{"formula": "ScTaMoIr", "sg": "F-43m, #216", "xc": "DFT-r2SCAN", "enthalpy of formation [eV per atom]": -0.49}
{"formula": "MgNb2S4", "sg": "Pnnm", "xc": "optB88-vdW", "remark": "doubtful: it includes the strain energy of another functional's geometry", "enthalpy of formation [eV per atom]": -1.52}